Simulation summary

r²SCAN+rVV10 gives the etch step (*O)3Si(CH3) + HF(g) → (*O)3SiF + CH4(g) (HF replacing CH3) on amorphous SiO2 with 4.1 Si-CH3 per nm² (at a site where one Si atom starts bonded to O at 1.62, O at 1.64, O at 1.67, C at 1.85 Å, 1.45 nm² cell) (remark: one patch of a glass that a learned potential made; one site of one small amorphous model) a silicon-fluorine distance in the transition-state geometry, for the bond that forms of 1.94 Å, a carbon-hydrogen distance in the transition-state geometry, for the bond that forms of 1.34 Å, a r(F-H) at the TS, bond broken of 1.18 Å, a r(Si-C) at the TS, bond broken of 2.12 Å and a lower bound on the magnitude of the transition-state imaginary frequency of 865 cm⁻¹. a collision-limit estimate on ωB97M(2)//PBE0-D3(BJ) predicts that the gas-phase reaction NbF5(AsH3) → NbF5 + AsH3 (remark: not checked against measurements) has a log10 of an upper bound on the high-pressure rate constant in s⁻¹ at 200 °C of 13.0.